formula	case	functional	remark	quadrupole coupling C_Q of ⁶⁷Zn [MHz]
amorphous oxide of In and Zn in the atomic ratio 1:5	Zn atom (bonded to 3 O; to 4 O without the defect; 2.25 Å from the defect) at an O vacancy (charge +2; the missing O was bonded to 4 Zn; nearest metals Zn at 2.0 Å, Zn at 2.1 Å, Zn at 2.3 Å, Zn at 2.5 Å and Zn at 3.3 Å)	LAK on r²SCAN geometries	such values missed their lab check; a learned potential made the glass; includes a lasting rearrangement of the glass	49.6
a-In–Ga–Zn–O with cation ratio In:Ga:Zn = 3:1:2	Zn atom (bonded to 4 O; 2.75 Å from the defect) at interstitial H (charge -1; as a hydroxyl; nearest metals Ga at 2.6 Å, In at 2.7 Å, In at 2.7 Å, Zn at 2.8 Å and Zn at 2.8 Å)	HSE06 on r²SCAN geometries	such values missed their lab check; a learned potential made the glass; metals trap two of the electrons, and in HSE06 such forms are almost never as stable as charge +1; includes a lasting rearrangement of the glass	28.0